First-principles data

| Formula | Space group | System | Functional | Remark | Result |
|---|---|---|---|---|---|
| Al2 Cs1 K1 Pb2 | P4mm, #99 | - | DFT (PBEsol) | doubtful: the k-mesh, or the interpolation on it, may be too coarse | DOS near E_F (about ±0.2 eV) 0.155 states/eV per atom |
| Ag6 Ca1 Ga2 | P4/mmm, #123 | - | r2SCAN+SOC | doubtful: the k-mesh, or the interpolation on it, may be too coarse | DOS near E_F (about ±0.2 eV) 0.276 states/eV per atom |
| B2 Os3 Y1 | P6/mmm, #191 | - | r2SCAN meta-GGA | - | DOS near E_F (about ±0.2 eV) 0.533 states/eV per atom |
| B2 Fe5 Zr1 | Immm, #71 | nonmagnetic calculation | HSE06 hybrid DFT | - | DOS near E_F (about ±0.2 eV) 0.572 states/eV per atom |
| Au1 Pd3 Y2 | P4mm, #99 | +1.5% [100] uniaxial strain, lateral dimensions fixed | HISS | doubtful | DOS near E_F (about ±0.2 eV) 0.302 states/eV per atom |
| Co4 Ga1 | I4/m, #87 | (001) biaxial strain, ε = -1.2% | HSE06 hybrid DFT | - | DOS near E_F (about ±0.2 eV) 0.289 states/eV per atom; spin polarisation of the electronic states near the Fermi level -24.63 %; largest on-site spin moment 1.776 Bohr magnetons |
| Hf5 In2 N3 | R-3m, #166 | - | BEEF-vdW | - | DOS near E_F (about ±0.2 eV) 0.353 states/eV per atom |
| MoSnSSe3 | Cm | - | HSE06 hybrid DFT | - | DOS near E_F (about ±0.2 eV) 0.183 states/eV per atom |
| rhombohedral LaNiO3 | - | +1.2% uniaxial deformation along [1-100] | DFT (PBEsol) | doubtful: the average over energy may be far from the value at the Fermi level itself, and can even change the other way | DOS near E_F (about ±0.2 eV) 0.352 states/eV per atom |
| Al2 Pd5 U1 | I4/mmm, #139 | - | r2SCAN meta-GGA | - | DOS near E_F (about ±0.2 eV) 0.516 states/eV per atom; spin polarisation of the electronic states near the Fermi level 59.85 %; largest on-site spin moment 2.250 Bohr magnetons |
| Ta2Ni2Au | P4/mbm | - | HSE06 hybrid DFT | - | DOS near E_F (about ±0.2 eV) 0.633 states/eV per atom |
| Pd3 Zn1 | P6_3/mmc, #194 | in the unit cell of MnPd3 | TASK | - | DOS near E_F (about ±0.2 eV) 0.908 states/eV per atom |
| S4 V1 Zr1 | I-4, #82 | - | BEEF-vdW | - | DOS near E_F (about ±0.2 eV) 0.535 states/eV per atom; spin polarisation of the electronic states near the Fermi level 99.96 %; largest on-site spin moment 0.922 Bohr magnetons |
| Ag1 Co2 Ru4 | Imm2, #44 | - | r2SCAN meta-GGA | - | DOS near E_F (about ±0.2 eV) 0.952 states/eV per atom; spin polarisation of the electronic states near the Fermi level -20.62 %; largest on-site spin moment 1.906 Bohr magnetons |
| Au3 Pd1 Sn6 | P3m1, #156 | (0001) biaxial strain, ε = -1.6% | r2SCAN meta-GGA | doubtful: the average over energy may be far from the value at the Fermi level itself, and can even change the other way | DOS near E_F (about ±0.2 eV) 0.403 states/eV per atom |
| trigonal BaSi2 | - | +0.8% uniaxial deformation along [11-20] | HSE06 hybrid DFT | - | DOS near E_F (about ±0.2 eV) 0.210 states/eV per atom; average electron speed at the Fermi level 6.743 10⁵ m/s |